Computed values

## cubic Pt (space group Fm-3m, cubic), P_i migration, at the highest saddle for diffusion in three dimensions, P next to 7 Pt
DFT (r2SCAN) results
remark: run without spin, though r2SCAN would give the crystal moments
minimum P-Pt distance: 2.10 Å
distance from P to the nearest ideal Pt lattice site: 1.61 Å
P jump distance: 1.70 Å